compound, symmetry, system, functional, result
Pb2GeSi, "R3m, No. 160", constrained to the Sn2GeSi lattice, DFT (PBEsol), density of states within about 0.2 eV of the Fermi energy 0.209 states/eV per atom
CoFePt2, "Imm2, No. 44", -, SOGGA, density of states within about 0.2 eV of the Fermi energy 0.999 states/eV per atom; avg. Fermi velocity vF 2.612 10⁵ m/s; spin polarization near the Fermi level -63.64 %; maximum spin magnetic moment on a single atom 2.917 μ_B
FeTa6P2, "P-62m, No. 189", shear strain of +1.12% between the [1-100] and [11-20] directions, DFT (PBEsol), density of states within about 0.2 eV of the Fermi energy 0.701 states/eV per atom; E_strain 0.645 meV atom⁻¹; τ 1.190 GPa
molybdenum diphosphide, "C2/m, No. 12", uniaxial strain ∥ [001]: -1.2%, OFR2, density of states within about 0.2 eV of the Fermi energy 0.270 states/eV per atom
Ga2Mn2Sc2C, "C2/m, No. 12", at 10 GPa, DFT (PBEsol), density of states within about 0.2 eV of the Fermi energy 0.548 states/eV per atom
Pd3Ru, "Pm-3m, No. 221", -, DFT-LDA, density of states within about 0.2 eV of the Fermi energy 1.589 states/eV per atom
MoWTa6, "I4/mmm, No. 139", ε_biax = +0.5% in the (110) plane, DFT (PBEsol), density of states within about 0.2 eV of the Fermi energy 1.075 states/eV per atom; E_strain 0.942 meV atom⁻¹; avg. in-plane stress (+ = tension) 1.603 GPa
In3As2Sb, Immm, "+3% biaxial strain in the (001) plane, other dimensions held", TASK, density of states within about 0.2 eV of the Fermi energy 0.538 states/eV per atom
FeSnAl, I4mm, on the lattice of FeGaAl, r2SCAN meta-GGA, density of states within about 0.2 eV of the Fermi energy 0.143 states/eV per atom; spin polarization near the Fermi level 99.58 %; maximum spin magnetic moment on a single atom 1.180 μ_B
FeRuBi2O6, "P4/mmm, No. 123", -, DFT-LDA, density of states within about 0.2 eV of the Fermi energy 0.501 states/eV per atom; spin polarization near the Fermi level -39.61 %; maximum spin magnetic moment on a single atom 3.292 μ_B
Ti5Ta3, "R32, No. 155", constrained to the Ta3W5 lattice, DFT (PBEsol), density of states within about 0.2 eV of the Fermi energy 1.421 states/eV per atom
PbSiGe6, "I-4, No. 82", ε_biax = -2.25% in the (110) plane, DFT (PBEsol), density of states within about 0.2 eV of the Fermi energy 0.038 states/eV per atom; E_strain 10.83 meV atom⁻¹; avg. in-plane stress (+ = tension) -3.198 GPa
In4NAs3, P3m1, "+3% uniaxial strain along [0001], other dimensions held", DFT-LDA, density of states within about 0.2 eV of the Fermi energy 0.126 states/eV per atom
Au3Cu2La2, "C2/m, No. 12", -, WC, density of states within about 0.2 eV of the Fermi energy 0.602 states/eV per atom
TiY3O, "Pm-3m, No. 221", constrained to the Y3ZrO lattice, AM05, density of states within about 0.2 eV of the Fermi energy 1.337 states/eV per atom; spin polarization near the Fermi level 7.53 %; maximum spin magnetic moment on a single atom 0.746 μ_B
ZnCu4Ge, "P-1, No. 2", -, SOGGA11, density of states within about 0.2 eV of the Fermi energy 0.274 states/eV per atom